Calculated properties

r2SCAN+rVV10//rev-vdW-DF2 gives the Si-terminated hexagonal MoSi2(10-11) surface with a layer of adsorbed N atoms (1.07 nm² cell) (remark: not checked against measurements; the surface itself rearranges) a ΔE_f per adsorbate at 14.1 nm^-2 vs. N2(g), mean of -1.17 eV.